Computed values

defect of charge +2 consisting of holes self-trapped as a peroxide in an amorphous oxide of indium, gallium and zinc in the atomic ratio 1:3:6, mean over sites at the VBM, electron chemical potential at the CBM, referenced to the defect-free host film; HISS (remark: a learned potential made the glass; not checked against measurements, and a related check on crystals missed); energy of formation for charge state +2 4.88 eV
fourth transition state in the aqueous cleavage of the Si-N bond of Si(NHSiH3)2F-NHSiH3 (a cluster model of silicon nitride) by NH3, 3 further explicit waters, etchant at 1 mol/L, associative path; at this point: Si-N breaks; B3LYP-D4/C-PCM; Si–N_LG distance (LG: leaving group) 2.628 Å; absolute value of the imaginary frequency 108 cm^-1
amorphous-phase Ga₂O₃, Ga atom (bonded to 5 O at 1.85 to 2.23 Å), melt-quench model no. 3, without defects; r²SCAN with semicore states (remark: such values missed their lab check; a learned potential made the glass); NQCC C_Q for Ga-71 -18.8 MHz
gas-phase reaction Mg(NEt2)2 → MgH(NEt2) + EtN=CHMe; CCSD(T)//PBE0-D3(BJ) (remark: not checked against measurements); heat of reaction at 298 K (ΔH, negative if exothermic) 132.8 kJ mol⁻¹